Calculated properties

* La3CuSnSe7 in P63, Mg on Cu's site: r²SCAN+rVV10 with HSE06 band edges (+/0) CTL above the VBM 2.15 eV, donor ionization energy (+/0) 0.03 eV
* SrY2S4 in Pnma, La on Sr's site: r²SCAN with HSE06 band edges (+/0) CTL above the VBM 2.73 eV, donor ionization energy (+/0) 0.03 eV
* monoclinic Hf3O3N2 in Cm, monoclinic, Al on the Hf site (Al(Hf)), Wyckoff position 2a (0.73, 0, 0.88): HSE acceptor ionization energy (0/-) 0.99 eV, (0/-) CTL below the CBM 3.55 eV
* CaF2 in Fm-3m, Y on Ca's site next to Y on Ca's site: PBE0 (remark: the host may rearrange around Y_Ca–Y_Ca(0)) (2+/0) CTL above the VBM 8.47 eV
* brookite TiO2 in Pbca, interstitial O: HSE (3+/2+) CTL above the VBM 0.80 eV, (3+/2+) CTL below the CBM 3.07 eV, (2+/0) CTL above the VBM 1.28 eV, (2+/0) CTL below the CBM 2.59 eV, (0/2-) CTL above the VBM 2.71 eV, (0/2-) CTL below the CBM 1.16 eV
* monoclinic Sr2SmSbO6 in P2_1/c, monoclinic, N on the O site (N(O)), Wyckoff position 4e at (0.27, 0.69, 0.04): r²SCAN with HSE06 band edges (remark: 4f levels left out) acceptor ionization energy (0/-) 2.47 eV, (0/-) CTL below the CBM 3.16 eV
* rhombohedral ZnPtF6 in R-3, rhombohedral, In on the Zn site (In(Zn)): HSE (remark: further charges may be stable) (+/0) CTL above the VBM 3.21 eV, donor ionization energy (+/0) 1.15 eV
* tetragonal BaGaAlTe4 in P4/nbm, tetragonal, H interstitial (H(i)): r²SCAN+rVV10 with HSE06 band edges (+/-) CTL above the VBM 1.40 eV, (+/-) CTL below the CBM 0.26 eV
* BaZnSnS4 in Fdd2, Sn on Zn's site, site 16b at 0.11 0.12 0.75: HSE (remark: further charges may be stable) (2+/+) CTL above the VBM 1.61 eV, (2+/+) CTL below the CBM 1.81 eV, (+/0) CTL above the VBM 1.62 eV, donor ionization energy (+/0) 1.80 eV
* monoclinic NaPbB5O9 in P2_1/c, monoclinic, N on the O site (N(O)), Wyckoff position 4e at (0.43, 0.63, 0.73): HSE acceptor ionization energy (0/-) 1.53 eV, (0/-) CTL below the CBM 4.42 eV
* ferroelectric orthorhombic HfO2, complex of Mg on the Hf site and Ti on the Hf site (Mg(Hf)–Ti(Hf)): PBE0 (2-/3-) CTL above the VBM 4.59 eV
* rhombohedral Cd4ZnS5 in R3m, rhombohedral, S antisite on the Zn site (S(Zn)): r²SCAN with HSE06 band edges (-/2-) CTL above the VBM 1.87 eV, (-/2-) CTL below the CBM 0.33 eV
* monoclinic Ca2B6O11 in P2_1/c, monoclinic, vanadium on the Ca site: HSE (2-/3-) CTL above the VBM 6.97 eV, (2-/3-) CTL below the CBM 0.55 eV
* rhombohedral YZnPO in R-3m, rhombohedral, O antisite on the P site (O(P)): r²SCAN with HSE06 band edges (remark: further charges may be stable) (+/-) CTL above the VBM 0.32 eV, (+/-) CTL below the CBM 1.72 eV, (-/3-) CTL above the VBM 1.81 eV, (-/3-) CTL below the CBM 0.24 eV
* orthorhombic Ti3O3N2 in Cmcm, orthorhombic, N self-interstitial (N(i)): DD-RSH-CAM (remark: further charges may be stable) (3+/-) CTL above the VBM 1.85 eV, (3+/-) CTL below the CBM 1.39 eV
* tellurobismuthite (Bi2Te3), I on the Te site (I(Te)), Wyckoff position 6c at (0, 0, 0.21): HSE (remark: further charges may be stable) (+/0) CTL above the VBM 0.87 eV, donor ionization energy (+/0) 0.00 eV